Calculated properties

Formula & Symmetry & Method & Volume per atom [Å³ per atom] \\
\hline
ordered Hg0.6Zn0.4S0.4Te0.6 & Imm2 & LDA & 27.2 \\